First-principles data

rhombohedral Sn4S7Te [No. 160], neutral S-on-Sn antisite (next to 5 S and 1 Te), pure-element reservoirs, 24-atom supercell; PW91 (remark: doubtful: it includes the strain energy of another functional's geometry); defect formation energy 1.97 eV
monoclinic NbWS4 [No. 8], 2D sheet, 1-layer-thick film; r2SCAN+rVV10+SOC; density of states within about 0.2 eV of the Fermi level 0.421 states/eV per atom
orthorhombic lanthanum aluminate [No. 74]; PBE; lattice constant a 5.405 Å; lattice constant b 7.634 Å; lattice constant c 5.428 Å
trigonal Mo4S4Se3Te [No. 156]; PBE+D3(BJ); lattice constant a 3.238 Å; lattice constant c 25.03 Å
rhombohedral RbKH2 [No. 166], neutral Rb monovacancy, calculated in a cell of 28 atoms; HSE06; theoretical widest gap near the Fermi level 3.888 eV; theoretical gap between filled and empty levels 0.171 eV; net spin moment of the cell 1 μB; largest spin moment on one atom 0.051 μB
rhombohedral NaLiTaNbS6 [No. 146]; MACE-MPA-0 (machine-learned potential); energy of formation -0.89 eV/atom
rhombohedral YbTlSSe [No. 160]; PET-OMat-S (machine-learned potential) (remark: doubtful: it relaxed to a cell whose proportions differ from the given one's by over 8%); shear modulus (Hill average) 24.74 GPa; Young's modulus (Hill average) 61.86 GPa; elastic constant C11 80.74 GPa; elastic constant C12 22.59 GPa; elastic constant C13 23.96 GPa; elastic constant C33 69.77 GPa
tetragonal strontium fluoride [No. 139], La substitutional on Sr, -2.25% (001) epitaxial strain, dopant fraction 1/8; PBEsol (remark: doubtful: the moment doesn't fit the electron count, so bands are partly filled on this k-mesh); net spin moment of the cell 0.643 μB; largest spin moment on one atom 0.120 μB
tetragonal Zn2SSe [No. 115], neutral Se-on-S antisite, biaxially strained by +3% in the (001) plane, cell of 32 atoms; PBE; mean outward shift of the defect site's first shell of neighbours 0.090 Å; largest shift of a host atom 0.091 Å
Ge2Si5C [I-4], neutral Ge-on-Si antisite (next to 1 C), 32-atom cell, from the pure elements; PET-OMAD-S (machine-learned potential); defect formation energy 0.29 eV
rhombohedral ScTaC2 [No. 166]; PBEsol; density of states within about 0.2 eV of the Fermi level 0.147 states/eV per atom
orthorhombic Hf2Zr3C2N3(010) slab [No. 71], 6.8 Å thick layer; PBE (remark: doubtful: it includes the strain energy of another functional's geometry); surface energy 1.55 J/m2